Simulation summary

With HSE, we obtain for InRb2CsCl4 (P2/m) an enthalpy of formation of -1.74 eV atom⁻¹.

With DFT-LDA, we obtain for Ga3BAsSb2P (Pm) an enthalpy of formation of -0.02 eV atom⁻¹.

Calculations on SnPd2Au2Sb (R3m) with SG4 yield an enthalpy of formation of -0.14 eV atom⁻¹.

Calculations on ZnCd5Te2S2Se2 (Cm) with r2SCAN+SOC (remark: doubtful: it includes the strain energy of another functional's geometry) yield an enthalpy of formation of -0.69 eV atom⁻¹.